Calculated properties

- reaction Ru(PhEt)* + O* → Ru(cyclo[C(CH2CH2)CHCHCHCHCH])* + OH* on Ru(10-15), PhEt: ethylbenzene: harmonic transition-state theory on optB88-vdW//rev-vdW-DF2 (remark: the same calculation in rev-vdW-DF2 missed its lab check on barriers) log10 of the forward reaction rate per site in s⁻¹ at unit coverages and 200 °C -6.3, log10 of the forward reaction rate per site in s⁻¹ at unit coverages and 300 °C -3.1, log10 of the forward reaction rate per site in s⁻¹ at unit coverages and 400 °C -0.8, log10 of the reverse rate coefficient in s⁻¹ per surface site at 300 °C, for unit coverages of the reacting species -2.8